Calculated properties

Q: What does DFT-r2SCAN give for MoWO5 [Amm2]?
A: The formation enthalpy is -2.17 eV atom⁻¹.

Q: What does SG4 give for Ca8Ir [Fm-3m] (remark: doubtful)?
A: The N(E) within ~0.2 eV of EF is 0.714 states/eV per atom.

Q: What does DFT (LDA) give for SrCaCd2O4 [I4/mmm, #139]?
A: The N(E) within ~0.2 eV of EF is 0.103 states/eV per atom.

Task: estimate the DFT-r2SCAN result for Ba2AgSbO6 [I4/m, #87] (uniaxial strain ∥ [001]: +1.2%).
Answer: me* 2.20 m_e